DFT results

We ran r2SCAN+rVV10 on BaMgH2F2 (space group Cmc2_1) and found that its volume is 13 Å³ per atom.
We ran r²SCAN on AuGa4 (space group I4/mmm) and found that its volume is 19 Å³ per atom.